First-principles data

According to PET-MAD-S 1.6 (machine-learned potential), B4Sb3P (space group P-43m) has an E_mix (ref. BP and BSb, both F-43m) of 95.31 meV/atom.